Computed values

3C-SiC (space group F-43m) doped with 1.5×10²¹ cm⁻³ Mn occupying 3.12% of the Si sites, periodic array of neutral dopants, at the undoped r2SCAN lattice, no spin-orbit coupling | LAK on r2SCAN geometries (remark: not checked against measurements) | minority-channel Mn d-level centroid in the conduction band, E − E_VBM 3.30 eV | lower edge of the minority-spin Mn d resonance in the conduction band relative to the valence band maximum 2.67 eV | minority-spin Mn d CB-resonance top, E − E_VBM 4.35 eV | occupancy of the minority-spin Mn d resonance in the conduction band 0.0 % | Mn projection of the minority-spin Mn d-like band in the CB 68 %